First-principles data

compound, system, functional, remark, result
gas-phase reaction MoO2Br2 + Si(NH2)(OSiH3)3 → MoO2(NHSi(OSiH3)3)Br + HBr, second reactant: a molecular model of an amino group on oxide; surface modeled: silicon oxynitride, r2SCAN-D4//ωB97X-D3(BJ), "not checked against measurements; another of the model's groups binds in the highest saddle, which may lie too low", "activation enthalpy at 298 K (from separated reactants, singlet path) 37.7 kJ/mol"
gas-phase reaction BCl3 + NH3 → BCl2NH2 + HCl, -, r2SCAN-D4//ωB97X-D3(BJ), the same calculation in ωB97M-V missed its lab check on activation energies, "activation enthalpy at 298 K (from separated reactants, singlet path) 3.5 kJ/mol"
gas-phase reaction AlH(CH3)F → Al(CH3) + HF, -, rev-vdW-DF2//PBE0-D3(BJ), the same calculation in ωB97M-V missed its lab check on main-group barriers, activation enthalpy at 298 K (one step) 291.4 kJ/mol
the gas-phase reaction GaMe2(OiPr) + H2O → GaMe(OH)(OiPr) + CH4, -, r2SCAN-D4//PBE0-D3(BJ), not checked against measurements; the barrier from the reactants' complex may be much higher, "activation enthalpy at 298 K (one step, from separated reactants) 43.3 kJ/mol"
gas-phase addition of SiH2Cl2 to RuO4 to form RuO3(SiH2ClO)Cl, -, CCSD(T)//ωB97X-D3(BJ), not checked against measurements, "activation enthalpy at 298 K (from separated reactants, singlet path) 115.7 kJ/mol"
gas-phase reaction MoO2Br2 + Si(OH)(OSiH3)3 → MoO(OSi(OSiH3)3)(OH)Br2, second reactant: a molecular model of a lone silanol; surface modeled: silica, PBE0-D3(BJ)//ωB97X-D3(BJ), not checked against measurements, "activation enthalpy at 298 K (from separated reactants, singlet path) 49.1 kJ/mol"
gas-phase reaction CH3OH → HCHO + H2, -, PBE0-D3(BJ), the same calculation in ωB97M-V missed its lab check on main-group barriers, activation enthalpy at 298 K (one step) 361.0 kJ/mol; activation entropy at 298 K and 1 bar (one step) -5 J/(mol K)
the gas-phase reaction GeBr4 + HF → GeFBr3 + HBr, -, PBE0-D3(BJ), not checked against measurements; the barrier from the reactants' complex may be much higher, "activation enthalpy at 298 K (one step, from separated reactants) 113.5 kJ/mol; activation entropy at 298 K and 1 bar (one step, from separated reactants) -128 J/(mol K)"